Calculated properties

When amorphous Zn52In48 oxide is calculated with r2SCAN with HSE06's shift (remark: a learned potential made the glass), the refractive index at 633 nm is 2.188. We ran r2SCAN with HSE06's shift on TiO2–ZrO2 glass (83 mol% TiO2, 17 mol% ZrO2) (remark: a learned potential made the glass) and found that its calculated Eg (Tauc) is 4.01 eV and its refractive index at 633 nm is 2.421. We ran r2SCAN+rVV10 on C27H35Si38 glass (ρ = 2.361 g/cm³) (remark: a learned potential made the glass) and found that its Young's modulus (Y) is 152 GPa, its mean bond distance is 1.956 Å, its formation energy is 0.0768 eV/atom and its pressure P is 3.2 GPa. When SiO1.61N0.26 glass is calculated with r2SCAN with HSE06's shift (remark: a learned potential made the glass), the calculated Eg (Tauc) is 6.42 eV and the refractive index at 633 nm is 1.555. When Sb12Te49Se39 glass (at.%) is calculated with r2SCAN+rVV10 (remark: a learned potential made the glass), the density is 5.377 g/cc, the Young's modulus (Y) is 18.2 GPa, the average CN is 2.30, the mean bond distance is 2.689 Å and the formation energy is 0.0287 eV/atom. When amorphous Ge25Se45Te30 is calculated with r2SCAN with HSE06's shift (remark: a learned potential made the glass), the refractive index at 1550 nm is 2.921. When Si0.82Al0.18O0.62N0.86 glass is calculated with r2SCAN (remark: a learned potential made the glass), the zero-frequency dielectric constant is 7.33. We ran r2SCAN with HSE06's shift on B0.5Si0.5O1.55N0.13 glass (remark: a learned potential made the glass) and found that its calculated Eg (Tauc) is 6.50 eV and its refractive index at 633 nm is 1.503. When amorphous Ge29As16Ga15S40 is calculated with r2SCAN+D3 (remark: a learned potential made the glass), the calculated Eg (without band tails) is 1.58 eV. We ran r2SCAN on Zr48Ca25Pd18Ti9 glass (at.%) (remark: a learned potential made the glass) and found that its density is 5.172 g/cc, its average CN is 12.0, its mean bond distance is 3.243 Å and its formation energy is -0.0905 eV/atom. We ran r2SCAN on Si0.9Al0.1O0.21N1.16 glass (remark: a learned potential made the glass) and found that its zero-frequency dielectric constant is 7.87. When Ge33Si17Te20Se30 glass (at.%) is calculated with r2SCAN+rVV10 (remark: a learned potential made the glass), the density is 4.474 g/cc, the Young's modulus (Y) is 28.1 GPa, the average CN is 2.98, the mean bond distance is 2.493 Å and the formation energy is -0.0886 eV/atom.